LaRu4B4 (space group P42/n) by DFT (r2SCAN) -> enthalpy of formation -0.53 eV/atom
NiCuTl$_{2}$F$_{6}$ (space group #123) by r2SCAN+U -> enthalpy of formation -2.02 eV/atom
Rh$_{3}$TaTi$_{2}$ (space group #10) by DFT (r2SCAN) -> enthalpy of formation -0.68 eV/atom
Hf$_{3}$ZnN$_{2}$ (space group #194) by DFT (r2SCAN) -> enthalpy of formation -1.29 eV/atom